Computed values

1. Hf3VSe8, 2D form, strained +1.6% along both in-plane axes: DFT-PBEsol (remark: doubtful: the average over energy may be far from the value at the Fermi level itself, and can even change the other way) DOS near EF (about ±0.2 eV) 0.507 states/eV per atom